Calculations on As on Si's site next to interstitial H in 4H-SiC [P63mc] (on the hexagonal site of Si, net spin 0 μB at charge +2 and 1 μB at charge +1, in a metastable form at charge +1) with HISS (remark: one charge is never the lowest (negative U); the pair isn't bound at some charges; one vibration describes it poorly; from an extrapolated curve; such values missed their lab check) yield a Huang Rhys factor (charge +1, from the geometry of charge +2) of 19.

With r2SCAN+rVV10, we obtain for the reaction Ti-O + HCl → Ti-Cl + H-O of one molecule with one Ti-O bond in glassy SrTiO3 (products, typical 1.83 Å Ti–O bond, attacked Ti bonded to 5 O, the O that leaves bonded to 2 Ti and 2 Sr at 90°, 94° and 129° to the bond) (remark: a learned potential made the glass; other bonds change too; the molecule falls apart with no barrier; the attacked bond doesn't fully break) a distance from the attacked Ti to the leaving O of 2.11 Å, a distance from the attacked Ti to the molecule's Cl of 2.53 Å, a distance from the molecule's Cl to the transferred H of 3.71 Å and a distance from the leaving O to the transferred H of 1.04 Å.

Calculations on the (Li_Ga + Zn_Ga) complex in wurtzite gallium mononitride (spin-polarized, total moment 2 μB at charge state -1 and 1 μB at charge state -2) with DFT (r2SCAN) (remark: the pair isn't bound at some charges; such barriers missed their lab check, and real ones can be far lower) yield a Marcus capture barrier (hole capture at charge -2) of 0.19 eV.

Calculations on La_Al in cubic ordered In0.25Al0.75P [No. 215] (atomically ordered alloy) with G₀W₀@r2SCAN + r2SCAN relaxation energies (remark: less sure for a partly filled d or f shell; the host's gap may be too narrow; not converged with the cell's size; not checked against measurements) yield a transition level above valence band (+1/0) of 0.08 eV.

Calculations on Si3H8_ads + Cl_ads → SiH3SiH2SiH2_ads + HCl_ads on mixed Co/Si-terminated CoSi(100) pre-covered with 8.5 Cl per nm² (surface cell area 1.17 nm²) with harmonic transition-state theory on r2SCAN+rVV10//rev-vdW-DF2 (remark: the same calculation in rev-vdW-DF2 missed its lab check on clean surfaces' barriers; the surface itself rearranges; the layer rearranges into a higher form than its reference, and a lower one may exist; the barrier may be too high, as the path starts above the reactants' lowest state; the slab's lower magnetic state isn't used) yield a log10 of the backward rate constant in s⁻¹ (300 °C, per site at unit coverages) of -4.1.

Calculations on an O atom (bonded to 1 H at 0.99 Å, 1 Zn at 1.98 Å and 1 In at 2.01 Å; bonded to the added H; 0.9 Å into the amorphous InGaZnO4 from the interface) at a Ga vacancy with added H (charge 0; 1.3 Å into the amorphous InGaZnO4 from the interface) in a stack of amorphous SiO2 on amorphous InGaZnO4 (model 2) with HSE06 ΔSCF (remark: atoms' shifts narrowly missed their lab check; one small model of the interface; includes a wider rearrangement of the stack; atoms move off their sites) yield a core-level O 1s binding-energy shift (relative to the mean line inside the amorphous InGaZnO4 without the defect) of 0.65 eV.

Calculations on an isolated 1.08 nm thick (0001) slab of hexagonal osmium [No. 194] (5 atomic planes, ordered array of 7.7 H adatoms per nm² on the upper surface, at 300 K, current flow in the [11-20] direction) with RPBE on rescaled r2SCAN geometries (remark: not checked against measurements) yield a ballistic conductance per width of 19.3 G₀/nm, a ballistic conductance per cross-sectional area of 1.37 ×10¹⁵ S/m², a ratio to the bulk's ballistic conductance per area of 1.18, a ratio to the bulk's conductivity (at the same constant relaxation time) of 0.836 and a ratio to the clean film's ballistic conductance (along the same crystal direction) of 0.882.

Calculations on a surface Si atom (bonded to Si and 2 Ge, and to Si of the adsorbate; 0.1 Å below the adsorbate-free surface's top heavy atom) beside the adsorbed product of the step Si-H* + SiCl4 → Si-SiCl3* + HCl on Si0.5Ge0.5(100)-(2×1), with one H on each dimer atom (coverage 0.82 per nm²) with r2SCAN ΔSCF on r2SCAN+rVV10 geometries (remark: its lab check passed, but had no case like this; one random arrangement of the alloy; the product may have lower forms) yield a core-level Si 2p3/2 binding energy (from the vacuum level of the adsorbate-free surface, calibrated to one measured line) of 104.08 eV, a core-level Si 2p3/2 binding-energy shift (relative to the substrate's own line) of 0.13 eV, an initial-state part of the Si 2p3/2 shift (relative to the substrate's own line) of 0.03 eV and a final-state (screening) part of the Si 2p3/2 shift (relative to the substrate's own line) of 0.10 eV.

With RPBE//rev-vdW-DF2, we obtain for CH3OH(ads) → CH3O(ads) + H(ads) on Ir(211) at a CH2CHCH2 precoverage of 1.8 nm⁻² (surface cell area 1.09 nm²) (remark: not checked against measurements) a reaction energy (each species adsorbed separately) of -0.72 eV.

With DFT (PBEsol), we obtain for Ta randomly substituted for Al in tetragonal copper dialuminide [No. 140] (defect-to-lattice-site ratio 2.9:100, corresponding to 4% of the aluminum positions) a typical distance from Ta to the nearest Ta of 5.10 Å, a typical distance from Ta to the nearest Cu of 2.67 Å, a typical distance from Ta to the nearest Al of 2.68 Å, a typical distance from Cu to the nearest Cu of 2.40 Å, a typical distance from Cu to the nearest Al of 2.52 Å and a typical distance from Al to the nearest Al of 2.70 Å.

With DFT (r2SCAN), we obtain for the recoil ejection of Ni from the surface of bare Ni(111) slab (outward kick perpendicular to the surface on the top-layer Ni that is the highest atom, 9 Ni-Ni surface bonds, 0.62 nm² supercell at 0 K) (remark: this method missed its lab check on differences between elements' cohesive energies) a frozen-atom removal energy (to take neutral Ni far away with every atom frozen) of 5.91 eV.

With rev-vdW-DF2, we obtain for gaseous Cu(S2CNMe2)2 (from the crystal with space group C2/c, 4 formula units per primitive cell) a lowest harmonic wavenumber of 11 cm-1.

With DFT (r2SCAN), we obtain for Mo_Sc at the Σ11 (113)[1-10] STGB in L1₂ Al3Sc (solute concentration per unit boundary area: 1.81 nm⁻²) a shortest Mo-Al distance of 2.64 Å, a shortest Mo-Sc distance of 2.92 Å, a Bader charge of the Mo solute of -1.79 e and an expansion normal to the boundary, relative to the clean one of -0.10 Å.

With PBEsol on HSE06 geometries, we obtain for Zn on Al's site next to Zn on Al's site in alpha-Al2O3 [R-3c] (charge 0, spin 1, about Ci symmetry, nucleus: O with 2 Al at 1.85 to 1.94 Å and 2 Zn at 1.98 to 2.16 Å, with the most spin, mean of 2 alike) (remark: HSE06, which gave the structure, may spread the hole too far) an isotropic ¹⁷O hyperfine coupling a of -7.58 MHz, an axial ¹⁷O hyperfine coupling b (A∥ = a + 2b) of -28.1 MHz, a quadrupole coupling eQVzz/h of ¹⁷O of -5.91 MHz and a net spin on the atom (in its Voronoi cell) of 0.358 electrons.

Calculations on the reaction Si-H + NH3 → Si-NH2 + H2 of one molecule with one Si-H bond in hydrogenated amorphous silicon (a-Si:H) containing 10% hydrogen (H12Si108 supercell) (single Si–H bond (1.5 Å) chosen for a low TS energy, attacked Si with neighbours H at 1.50, Si at 2.32, Si at 2.36, Si at 2.37 Å, leaving H with 1 Si neighbours) with r2SCAN on r2SCAN+rVV10 geometries (remark: barely checked against measurements; a learned potential made the glass; some cells of the glass have a lower form; probably about 0.2 eV too low, to judge by coupled cluster on molecules; the highest of 2 saddles) yield a transition-state energy (relative to the free gas and the empty glass) of 0.98 eV.

With PBEsol ΔSCF on HSE06 geometries, we obtain for an added Si atom (bonded to 1 O at 1.65 Å and 3 Si at 2.23 to 2.25 Å; 0.2 Å into the amorphous SiO2 from the interface) at Si on C's site (charge 0; 0.2 Å into the amorphous SiO2 from the interface) in a stack of SiO2 on 4H-SiC(1-100) (remark: atoms' shifts narrowly missed their lab check; one small model of the interface; the frozen core made Si's shifts 12% too large in test molecules; includes this model's interface dipole) a core-level Si 2p binding-energy shift (relative to the mean line inside the 4H-SiC without the defect) of -1.07 eV, an initial-state part of the Si 2p shift (relative to the mean line inside the 4H-SiC without the defect) of -1.07 eV and a final-state (screening) part of the Si 2p shift (relative to the mean line inside the 4H-SiC without the defect) of 0.00 eV.